{"formula": "rhombohedral MgCd4Te5", "sg": "R3m, #160", "xc": "PET-MAD-S 1.6 (machine-learned potential)", "E_f [eV atom⁻¹]": -0.68}
{"formula": "tetragonal Mo7Ir", "sg": "I4/mmm, #139", "xc": "PET-OMat-S (machine-learned potential)", "E_f [eV atom⁻¹]": 0.05}
{"formula": "YWO4", "sg": "C2/c", "xc": "DFT-PBEsol", "theoretical energy gap [eV]": 0.00}
{"formula": "trigonal Hg3Zn5S5Se3", "sg": "P3m1, #156", "case": "under biaxial strain of +1.2% in the (0001) plane", "xc": "Stillinger-Weber (force field)", "lowest zone-center optical phonon frequency (negative if imaginary) [1/cm]": 23.78}